Calculations on [1-210] symmetric tilt grain boundary with (10-11) boundary plane in hcp Ru with RPBE (remark: the same calculation in r2SCAN missed its lab check) yield a grain boundary energy per unit area of 0.534 J/m^2. With DFT-PBEsol, we obtain for the Σ21 (111) twist grain boundary in diamond-cubic Ge (remark: not checked against measurements) a grain boundary energy per unit area of 0.458 J/m^2. With DFT-PBEsol, we obtain for the Σ25 (430)[001] symmetric tilt grain boundary in rock-salt ZrN (remark: not checked against measurements; may depend on the cell's size) a grain boundary energy per unit area of 1.928 J/m^2. Calculations on the twin boundary in MoP (WC-type, twin plane (42-61)) with DFT-r2SCAN (remark: not checked against measurements) yield a grain boundary energy per unit area of 1.819 J/m^2 and an areal excess volume of 0.30 Å. Calculations on the Σ73 (981)[-111] symmetric tilt grain boundary in fcc Al with DFT-PBEsol (remark: the same calculation in r2SCAN missed its lab check; a lower structure may exist; may depend on the cell's size) yield a grain boundary energy per unit area of 0.357 J/m^2. With DFT-PBEsol, we obtain for the Σ11 (110)/(-7 -7 12)[1-10] asymmetric tilt grain boundary in bcc W (remark: the same calculation in r2SCAN missed its lab check) a grain boundary energy per unit area of 2.668 J/m^2. With DFT-PBEsol, we obtain for the (212) twin boundary in C11b-structured MoSi$_2$ (remark: not checked against measurements) a grain boundary energy per unit area of 2.070 J/m^2. Calculations on the Σ59 (7-13)[11-2] symmetric tilt grain boundary in fcc Ir with DFT-r2SCAN (remark: this method missed its lab check) yield a grain boundary energy per unit area of 1.906 J/m^2 and an areal excess volume of 0.45 Å. With DFT-r2SCAN, we obtain for the asymmetric 61.9° grain boundary (1 -5 5)/(-7 -1 1) (Σ17) in CsCl-type RhAl (remark: not checked against measurements) a grain boundary energy per unit area of 1.76 J/m^2. Calculations on the (31-42) twin boundary in hcp Hf with RPBE (remark: the same calculation in r2SCAN missed its lab check; may depend on the cell's size; the boundary is a wide layer) yield a grain boundary energy per unit area of 0.861 J/m^2. Calculations on the asymmetric 105° grain boundary (3 -1 -4)/(-1 -5 4) in C54 TiSi2 (with a the shortest axis and c the longest) with DFT-r2SCAN (remark: not checked against measurements) yield a grain boundary energy per unit area of 1.46 J/m^2. Calculations on the Σ33 (118)[1-10] STGB in FCC Cu with RPBE (remark: the same calculation in r2SCAN missed its lab check; a lower structure may exist; may depend on the cell's size) yield a grain boundary energy per unit area of 0.557 J/m^2.